Calculated properties

r²SCAN run on wolfram [Im-3m, no. 229], [111] compression with full transverse and shear relaxation (remark: past the first instability in r2SCAN) finished: ρv² of the softest acoustic phonon as q → 0 (compressive strain ε = 18%) = -8.9 GPa, ρv² of the softest acoustic phonon as q → 0 (compressive strain ε = 20%) = -57.0 GPa, ρv² of the softest acoustic phonon as q → 0 (compressive strain ε = 30%) = -495.6 GPa